An interstitial H atom complexed with Si-site vanadium in 4H-carborundum (4H polytype, charge 0, spin 1, on the quasi-cubic site of Si, about Cs symmetry, nucleus: V with 1 H at 1.74 Å and 5 C at 1.97 to 2.54 Å, part of the defect and with the most spin) was studied in DFT-HSE06, where its spin density integrated over the atom's Voronoi cell equals 1.780 electrons, its PAW-sphere s spin population of the atom equals 0.014 electrons, its p contribution to the site's PAW-sphere spin magnetisation equals 0.005 electrons and its d-projected spin magnetization within the atom's PAW sphere equals 1.762 electrons.
Within LAK on r2SCAN geometries, an O atom (of a hydroxyl; neighbours In at 2.17 Å (which has 6 O), In at 2.21 Å (5 O), In at 2.38 Å (6 O); H at 0.971 Å; 0.97 Å from the defect) at interstitial H (charge +1; as a hydroxyl; nearest metals In at 2.7 Å, In at 2.7 Å, In at 2.7 Å, In at 3.2 Å and In at 3.8 Å) in amorphous In2O3 (remark: such values missed their lab check; a learned potential made the glass; the structure isn't a minimum in HSE06) is found to have a ¹⁷O quadrupole coupling C_Q (eQV_zz/h) of -6.52 MHz and an electric field gradient asymmetry parameter of 0.38.
Within DFT-HSE06, the Ta(Hf)-Ga(Hf) complex in ordered Hf0.5Zr0.5O2 (Pc) (polar orthorhombic phase, Hf and Zr in alternate (001) planes, charge -1, spin 1/2, about C1 symmetry, nucleus: O with 1 Ta at 2.04 Å, 1 Zr at 2.13 Å and 1 Hf at 2.15 Å, 2.04 Å from the atom with the most spin) is found to have a ¹⁷O A_iso of 4.12 MHz, an electron–nuclear dipolar coupling constant T for ¹⁷O (A∥ = A_iso + 2T) of -3.73 MHz, a ¹⁷O quadrupole coupling constant of 2.57 MHz, an asymmetry parameter η of 0.12, a spin density integrated over the atom's Voronoi cell of 0.043 electrons and a PAW-sphere s spin population of the atom of -0.001 electrons.
Within DFT-r2SCAN, H interstitial near the m-ZrO2(001)/a-SiO2 interface (1.5 Å into the amorphous SiO2 from interface 1, bonded to 1 O at charge +1, bonded to 1 Si at charge -1, Fermi level at the VBM of monoclinic ZrO2, against H2 molecules) (remark: one site in one model; includes a wider rearrangement of the stack; not checked against measurements) is found to have an E^f (q = -1) of 3.92 eV.
The band of the Si-O stretch of OH bonded to Si (mixed with the bend of OH bonded to Si; motion of the slab's own bonds; the higher in wavenumber of 2 such; 2 modes per cell) at the reacting site before the step O-H* + Hf(MeCp)2Me(OMe) → O-Hf(MeCp)2Me* + MeOH on (101) surface of α-cristobalite SiO2 with 4.9 Q³ silanols/nm² (1.6 nm² cell) was studied in rev-vdW-DF2 (remark: not checked against measurements), where its absolute IR intensity A per cell (E-field perpendicular to the surface) equals 9.3 km/mol.
tetragonal (P42/nmc) HfO2 with S on 6.25% of the anion sites (stress-free, Hf32O60S4 cell) was studied in r2SCAN+rVV10 (remark: the tetragonal cell is distorted, and is tetragonal only on average), where its mean net Bader charge of Hf equals 2.70 e, its mean net Bader charge of O equals -1.36 e and its mean net Bader charge of S equals -1.17 e.
The C(Al)-C(Al) complex in alpha-aluminium oxide (charge -2, Ci symmetry) was studied in PBEsol at r2SCAN's lattice, where its length of the defect's C-C bond equals 1.314 angstrom.
An O atom (neighbours Zn at 1.85 Å (which has 3 O), Ga at 1.85 Å (4 O), Zn at 2.00 Å (4 O), Zn at 2.40 Å (4 O); 3.93 Å from the defect) at an O vacancy (charge +2; the missing O was bonded to 1 In and 3 Zn; nearest metals Zn at 2.2 Å, In at 2.3 Å, Zn at 2.3 Å, Zn at 2.9 Å and Zn at 3.7 Å) in In-Ga-Zn oxide (amorphous, 5:1:6 metal atomic ratio) (1 eV broadening, energy scale calibrated to ZnO's measured peak) was studied in r2SCAN with a full core hole (remark: such values missed their lab check; a learned potential made the glass; includes a lasting rearrangement of the glass), where its O K-edge XANES onset energy at σ = 0.25 Mb equals 532.27 eV, its centre of gravity of the oxygen K-edge X-ray absorption spectrum over 528–548 eV equals 538.60 eV, its O K-edge XAS peak position (1st of 3 peaks) equals 534.7 eV, its position of the 2nd of 3 oxygen K-edge absorption peaks equals 538.0 eV and its oxygen K-edge NEXAFS peak position (3rd peak out of 3) equals 545.0 eV.
Within DFT-r2SCAN, a Zn atom (bonded to 3 O; to 4 O without the defect; 2.46 Å from the defect) at an O vacancy holding one H (charge +1; as H on metal; the missing O was bonded to 1 In and 3 Zn; nearest metals Zn at 1.7 Å, Zn at 2.2 Å, In at 2.2 Å, Zn at 2.5 Å and Zn at 3.2 Å) in indium zinc oxide (amorphous, 1 In per 3 Zn) (remark: such values missed their lab check; a learned potential made the glass) is found to have a ⁶⁷Zn quadrupole coupling constant (C_Q) of 50.8 MHz and an electric field gradient asymmetry parameter of 0.39.
the vapor-phase conversion of IrCl3 to Ir(CH3CH(CH3)O)Cl2 by protonolysis with CH3CH(CH3)OH (byproduct HCl) was studied in PW6B95-D3(BJ)//ωB97X-D3(BJ) (remark: the same calculation in ωB97M-V missed its lab check on transition metals' reaction enthalpies; strong spin-orbit coupling is left out), where its enthalpy of reaction at 298 K equals 13.9 kJ mol⁻¹.
The reaction Si-O + HBr → Si-Br + H-O of one molecule with one Si-O bond in amorphous HfSiO4 (at one 1.62 Å bond picked as typical, with the attacked Si bonded to 4 O, and the leaving O to 2 Si at an angle of 138° to the bond) was studied in r2SCAN+rVV10 (remark: a learned potential made the glass), where its ZPE(pre-reaction complex) − ZPE(free molecule) − ZPE(empty glass) equals 0.07 eV.
Within DFT-r2SCAN, vacancy-mediated migration of Rh in cubic Cu (copper) (Fm-3m) (on Cu's site, paired with a vacancy of Cu) is found to have a q_Bader(Rh) at the transition state of -0.27 e, a m_Rh at the TS of 0 μB, a relaxation volume at the saddle point of 0.0 Å^3 and a shortest Rh-Cu interatomic distance at the saddle point of 2.41 angstrom.
Ir interstitial in a-AlN (charge 0, mean over cells' lowest sites) was studied in PBEsol on r2SCAN geometries (remark: not checked against measurements; a learned potential made the glass), where its E_sol vs. bulk Ir equals 2.30 eV and its solution energy referenced to the isolated Ir atom equals -6.07 eV.
The 12 Ga atoms in gallium zinc oxide (amorphous, 1 Ga per 5 Zn) (defect-free, quenched sample 6) was studied in r2SCAN with semicore states (remark: such values missed their lab check; a learned potential made the glass), where its mean absolute ⁷¹Ga NQCC (C_Q) over all Ga nuclei equals 14.6 MHz, its mean absolute value of C_Q (eQV_zz/h) for ⁷¹Ga in the 8 GaO4 units equals 14.6 MHz and its mean absolute value of C_Q (eQV_zz/h) for ⁷¹Ga in the 4 GaO5 units equals 14.7 MHz.
Sb(Ga) in GaP (gallium(III) phosphide) (charge -1, spin 1/2, about C3v symmetry, nucleus: P with 4 Ga at 2.34 to 2.36 Å, 5.51 Å from the atom with the most spin, mean of 3 alike) was studied in DD-PBE0 on HSE06 geometries, where its spin density integrated over the atom's Voronoi cell equals 0.010 electrons.
Within DFT-PBEsol, Sc/V co-substituted HfO2 (monoclinic, P21/c) with cation fractions of 3.12% and 3.12%, respectively (stress-free, one quasi-random Hf30ScVO64 cell) (remark: not checked against measurements) is found to have a mean high-frequency relative permittivity of 5.14.
Within r2SCAN with HSE06 band edges, Pd(Al) in cubic ordered AlSb0.125As0.875 (F-43m) (an ordered alloy, on the 16e site with 3 As + 1 Sb neighbours at a mean 2.49 Å, in the growth that favours it most, with chemical potentials relative to the elements of -1.31 eV for Pd and -0.54 eV for Al) (remark: a lower state may be missing; not checked against measurements) is found to have a defect formation energy at the valence band maximum (q = 0) of 2.90 eV, a defect formation energy at the valence band maximum (q = -1) of 3.94 eV and a midgap formation energy of 2.90 eV.
The etch step (*Ge)2Ge(OH)2 + H2O(g) + H2O(g) → (*Ge)Ge(OH)3 + *GeH + H2O(g) (H2O breaking the Ge-Ge back bond, with a second H2O as the proton's relay; once the site has reacted with 1 H2O) on Ge(100)-(2×1):H with one H per dimer atom (1.28 nm² cell) was studied in rev-vdW-DF2//r2SCAN+rVV10 (remark: r2SCAN+rVV10 missed its lab check on barriers), where its barrier height ΔE‡ above the adsorbed pre-reaction complex equals 2.17 eV, its relative TS energy (separated reactants = 0) equals 1.16 eV and its reverse barrier from the adsorbed products equals 1.19 eV.
An Al atom (in CH3AlCl; bonded to C and Cl, and to 2 O of the surface) of the adsorbed product of the step O-H* + AlMe2Cl → O-AlMeCl* + CH4 on hydroxylated monoclinic ZrO2(-111), with 4.5 bridging OH per nm² (coverage 0.75 per nm²) was studied in HSE06 ΔSCF on r2SCAN+rVV10 geometries (remark: its lab check passed, but had no case like this; its calibration, in a metal, may not carry over; the product may have lower forms), where its Al 2p3/2 core-level binding energy (CLBE, from the surface's pre-adsorption vacuum level, aligned to one measured peak) equals 77.99 eV.
Within DFT-r2SCAN, the recoil ejection of Cl from the surface of rearranged form of bare β-Ga2O3(010), then modified (O replaced by 2 Cl: 0.7 per nm²) (kick along the outward normal to the Cl atom, which has 2 Cl-Ga bonds to the surface and is outermost, 1.37 nm² cell at 0 K) is found to have a mean length of its Cl-Ga bonds to the surface before the kick of 2.38 angstrom, a net atomic charge from Bader analysis of the Cl atom about to be kicked of -0.57 e and a pre-recoil average Bader net charge of the gallium atoms bonded to it of 1.85 e.
An O atom (neighbours In at 2.16 Å (which has 4 O), In at 2.18 Å (5 O), In at 2.21 Å (6 O), In at 2.21 Å (6 O); 2.53 Å from the defect) at an O vacancy holding one H (charge -1; as H on metal; the missing O was bonded to 3 In; nearest metals In at 1.7 Å, In at 2.3 Å, In at 2.5 Å, In at 3.0 Å and In at 3.0 Å) in indium zinc oxide (amorphous, 2 In per 1 Zn) was studied in DFT-r2SCAN (remark: such values missed their lab check; a learned potential made the glass; the structure isn't a minimum in HSE06; it may ionize in a larger cell; metals trap two of the electrons, and in HSE06 such forms are almost never as stable as charge +1), where its ¹⁷O quadrupole coupling C_Q (eQV_zz/h) equals 1.66 MHz and its electric field gradient asymmetry parameter equals 0.46.
Within RPBE//rev-vdW-DF2, the reaction MoCp(CO)(NO)* → MoCp(NO)* + CO* on Mo(321) is found to have a barrier height from the adsorbed reactant to the transition state of 0.54 eV.
the reaction Ru(chd)(CO)3* → Ru(chd)(CO)2* + CO* on Al-terminated RuAl(100) precovered with 14.9 Al per nm² (1.61 nm² cell, chd: 1,3-cyclohexadiene) was studied in RPBE//rev-vdW-DF2 (remark: the saddle has no imaginary mode on a rigid slab; the layer is metastable; it binds differently on the clean surface), where its ΔETS relative to the clean surface (gas-phase reference for both) equals 0.34 eV.
WCl5 adsorbed on amine-functionalized monoclinic HfO2(001) with bridging NH2 and bridging OH at 3.8 and 3.8 per nm², respectively (coverage 0.95 per nm², intact) was studied in r2SCAN+rVV10 (remark: not checked against measurements; partly dissociated, with a bond stretched by over 18%; the surface is metastable, as it has a lower form), where its adsorption energy, negative when adsorption is favourable equals -2.06 eV.